First-principles data

Within r2SCAN+U, tetragonal Cu4WO5 [I-4, tetragonal] is found to have a bulk elastic modulus of 22 GPa. Within r2SCAN, InAl2S4 [Fd-3m] is found to have a crystal density of 3.46 g/cm^3, a decomposition energy (negative if stable) of 166 meV/atom, an energy of cohesion of 3.99 eV per atom and a D(E_F) of 0.31 per eV per atom. the monoclinic Ag2AsS3(11-1) surface [Cm, monoclinic] was studied in r2SCAN, where its E_surf equals 0.23 J/m2. monoclinic ordered Sn0.5Ge0.5S [P2_1/m, monoclinic] was studied in strained cells' stresses (r2SCAN+rVV10), where its longitudinal modulus C_L as entered in AMSET equals 62 GPa.